First-principles data

With r2SCAN+rVV10, we obtain for the band of the bend of OH bonded to Si (mixed with the Si-O stretch of OH bonded to Si; motion of the slab's own bonds; one mode per cell) at the reacting site before the step O-H* + Ir(MeCp)(chd) → O-Ir(chd)* + MeCpH (chd = 1,3-cyclohexadiene) on α-cristobalite SiO2(101) with 4.9 single silanols per nm² (1.6 nm² cell) (remark: such values missed their lab check in r2SCAN+rVV10) a band position (harmonic approximation) of 982 cm⁻¹.